Calculated properties

Cd2OTe(110) surface (No. 122) (t_film = 8.2 Å) was studied in GGA-PBEsol, where its valence band maximum below the vacuum level equals 5.25 eV.